r²SCAN predicts that tetragonal Pd4SrSi2 [P42/mnm, tetragonal] has a magnetic moment of 0.00 μ_B/atom. r²SCAN predicts that cubic CdMg3S4 [P-43m, cubic] has a magnetic moment of 0.00 μ_B/atom. r2SCAN+rVV10 gives Cu2ZnGeTe3S [Cm] a magnetic moment of 0.00 μ_B/atom. r²SCAN gives Sc3HfTa2N6 [Cmcm] a magnetic moment of 0.00 μ_B/atom. r2SCAN+rVV10 gives orthorhombic La2SbN [Cmce, orthorhombic] a magnetic moment of 0.00 μ_B/atom. r²SCAN predicts that LiMn2Al8 [Pbam] has a magnetic moment of 0.37 μ_B/atom. r2SCAN+rVV10 gives In2GaSb3 [I-4m2] a magnetic moment of 0.00 μ_B/atom. r2SCAN+rVV10 predicts that Mg3Hg2Se5 [Cmc21] has a magnetic moment of 0.00 μ_B/atom. r²SCAN predicts that tetragonal MgLiKTe2 [I-4m2, tetragonal] has a magnetic moment of 0.00 μ_B/atom. r2SCAN+rVV10 gives monoclinic Zr8C3N2 [C2/m, monoclinic] a magnetic moment of 0.00 μ_B/atom. r2SCAN+rVV10 predicts that orthorhombic BiAg [Pmma, orthorhombic] has a magnetic moment of 0.00 μ_B/atom. optB86b-vdW predicts that rhombohedral Ge7WF32 [R3m, rhombohedral] (remark: the magnetic order is undecided) has a magnetic moment of 0.05 μ_B/atom. HSE06 gives triclinic Ga2BaSiS6 [P1, triclinic] a magnetic moment of 0.00 μ_B/atom. r²SCAN gives Pt3Cu [Cmmm] a magnetic moment of 0.00 μ_B/atom. HSE06 gives Pr2Te4O11 [C2/c] (remark: 4f moments left out) a magnetic moment of 0.00 μ_B/atom. r²SCAN gives Nb3Mo7 [P4/mmm] a magnetic moment of 0.00 μ_B/atom. HSE06 predicts that tetragonal La2O2Te [I4/mmm, tetragonal] has a magnetic moment of 0.00 μ_B/atom. HSE06 gives orthorhombic Pt3Rb2S4 [Fmmm, orthorhombic] a magnetic moment of 0.00 μ_B/atom. r²SCAN gives tetragonal UErN2 [P4/mmm, tetragonal] (remark: 4f moments left out) a magnetic moment of 0.00 μ_B/atom. r²SCAN predicts that orthorhombic NiFe5 [Cmmm, orthorhombic] has a magnetic moment of 2.45 μ_B/atom. HSE06 predicts that monoclinic AlSbB2O6 [C2, monoclinic] has a magnetic moment of 0.00 μ_B/atom. HSE06 gives orthorhombic BeZnO2 [Pna21, orthorhombic] a magnetic moment of 0.00 μ_B/atom. r2SCAN+D4 gives trigonal Bi4SiSe7 [P-3m1, trigonal] a magnetic moment of 0.00 μ_B/atom. r2SCAN+rVV10 predicts that tetragonal Bi2AuLa [P4/nmm, tetragonal] has a magnetic moment of 0.00 μ_B/atom.